DFT-PBEsol run on CuAl2Se4 (P-42m) finished: lowest zone-center optical phonon frequency (negative if imaginary) = 75.94 cm-1, ρph(300 K) in the ab plane = 43.00 μΩ cm, c-axis ρe-ph at 300 K = 198.7 μΩ cm, electron-phonon coupling strength λ = 0.303, 300 K electron mean free path = 4.117 nm
DFT-r2SCAN run on LaAg2GeSi (#107), -1.2% isotropic strain within the (001) plane finished: lowest zone-center optical phonon frequency (negative if imaginary) = 86.06 cm-1
SevenNet-0 (machine-learned potential) run on CrVCoSi (#216) finished: lowest zone-center optical phonon frequency (negative if imaginary) = -37.03 cm-1
WC run on CuInTe2 (#122) finished: lowest zone-center optical phonon frequency (negative if imaginary) = 43.55 cm-1
SevenNet-l3i5 (machine-learned potential) run on MgScCu2 (Fm-3m) finished: lowest zone-center optical phonon frequency (negative if imaginary) = 113.6 cm-1
PET-OMAD-S (machine-learned potential) run on Hf6CNO (#149), under uniaxial strain of -4.5% in the [1-100] direction finished: lowest zone-center optical phonon frequency (negative if imaginary) = 93.34 cm-1
DFT-PBEsol run on Ba4H4At3I (I4mm) finished: lowest zone-center optical phonon frequency (negative if imaginary) = 48.68 cm-1, average ε∞ = 5.269, mean long-wavelength refractive index = 2.296, optical birefringence (extraordinary minus ordinary) = 0.023
DFT-r2SCAN run on SnSiO4 (#13) finished: lowest zone-center optical phonon frequency (negative if imaginary) = 160.1 cm-1, average κL at 300 K = 20.94 W m⁻¹ K⁻¹, average κL at 300 K (isotopically pure) = 21.65 W m⁻¹ K⁻¹
rVV10 run on GaSeF (#12) finished: lowest zone-center optical phonon frequency (negative if imaginary) = 53.64 cm-1
DFT-r2SCAN run on Sc2S3 (#60) finished: lowest zone-center optical phonon frequency (negative if imaginary) = 60.97 cm-1
DFT-HSE06 run on Ag2ScGaSe4 (#82) finished: lowest zone-center optical phonon frequency (negative if imaginary) = 30.07 cm-1
DFT-PBEsol run on Li2TiN2 (#164), under uniaxial strain of +2.4% in the [1-100] direction, other dimensions fixed finished: lowest zone-center optical phonon frequency (negative if imaginary) = 62.45 cm-1, average ε∞ = 10.34, mean long-wavelength refractive index = 3.215
DFT-PBEsol run on MgHg4S4Se (#160), under biaxial strain of +1.6% in the (0001) plane, other dimensions fixed finished: lowest zone-center optical phonon frequency (negative if imaginary) = 19.98 cm-1
DFT-HSE06 run on SrPtSi3 (#107), under an applied pressure of 5 GPa finished: lowest zone-center optical phonon frequency (negative if imaginary) = 133.1 cm-1
DFT-PBEsol run on Cu2CdSnSTe3 (#8), under an applied pressure of 0.5 GPa finished: lowest zone-center optical phonon frequency (negative if imaginary) = 43.70 cm-1
DFT-PBEsol run on Cs3F2Cl (#164) finished: lowest zone-center optical phonon frequency (negative if imaginary) = 39.85 cm-1, average ε∞ = 2.504, mean long-wavelength refractive index = 1.582, optical birefringence (extraordinary minus ordinary) = 0.015
DFT-PBEsol run on Ba2CdBi2 (#36) finished: lowest zone-center optical phonon frequency (negative if imaginary) = 38.95 cm-1
DFT-PBEsol run on MgHg3RhNi (#12), under an applied pressure of 4 GPa finished: lowest zone-center optical phonon frequency (negative if imaginary) = 14.25 cm-1
N12 run on CaMg2Ag2 (I4/mmm), +2% biaxial strain in the (100) plane finished: lowest zone-center optical phonon frequency (negative if imaginary) = 75.37 cm-1
DFT-PBEsol run on HfSi5C6 (#146), under biaxial strain of +3% in the (0001) plane, other dimensions fixed finished: lowest zone-center optical phonon frequency (negative if imaginary) = 114.1 cm-1, average ε∞ = 8.904, mean long-wavelength refractive index = 2.984, optical birefringence (extraordinary minus ordinary) = 0.078
PET-MAD-S 1.6 (machine-learned potential) run on CdHgZnTe3 (P3m1) finished: lowest zone-center optical phonon frequency (negative if imaginary) = 22.98 cm-1, average κL at 300 K = 1.786 W m⁻¹ K⁻¹, lattice thermal conductivity perpendicular to the c axis at 300 K = 2.071 W m⁻¹ K⁻¹, c-axis lattice thermal conductivity at 300 K = 1.215 W m⁻¹ K⁻¹, average κL at 300 K (isotopically pure) = 1.802 W m⁻¹ K⁻¹
B1WC run on CsKSbH (P3m1) finished: lowest zone-center optical phonon frequency (negative if imaginary) = 32.88 cm-1
DFT-r2SCAN run on CsAsSTe (R3m) finished: lowest zone-center optical phonon frequency (negative if imaginary) = -51.63 cm-1, average ε∞ = 11.13, mean long-wavelength refractive index = 3.337
r2SCAN+D3(BJ) run on monoclinic NO2, under an applied pressure of 4 GPa finished: lowest zone-center optical phonon frequency (negative if imaginary) = 70.85 cm-1
DFT-r2SCAN run on RbBa2O6At (#148) finished: lowest zone-center optical phonon frequency (negative if imaginary) = 65.20 cm-1, average ε∞ = 3.494, mean long-wavelength refractive index = 1.869, optical birefringence (extraordinary minus ordinary) = -0.002
DFT-r2SCAN run on MgHfZnGa (Pmmm) finished: lowest zone-center optical phonon frequency (negative if imaginary) = 117.9 cm-1
PET-MAD-S 1.6 (machine-learned potential) run on RbRaF6 (Pm-3) finished: lowest zone-center optical phonon frequency (negative if imaginary) = 99.94 cm-1
DFT-r2SCAN run on MgCdHgS3 (Cm) finished: lowest zone-center optical phonon frequency (negative if imaginary) = 35.13 cm-1, average κL at 300 K = 2.301 W m⁻¹ K⁻¹, average κL at 300 K (isotopically pure) = 2.328 W m⁻¹ K⁻¹
PET-MAD-S 1.6 (machine-learned potential) run on BAl3Sb4 (R3m) finished: lowest zone-center optical phonon frequency (negative if imaginary) = 43.31 cm-1
PET-OMat-S (machine-learned potential) run on Zr2TaSi2 (#127) finished: lowest zone-center optical phonon frequency (negative if imaginary) = 100.1 cm-1
DFT-PBEsol run on ZnSe (#156), +1% isotropic strain within the (0001) plane finished: lowest zone-center optical phonon frequency (negative if imaginary) = 25.46 cm-1
DFT-PBEsol run on CrN2 (P63/mmc) finished: lowest zone-center optical phonon frequency (negative if imaginary) = 227.6 cm-1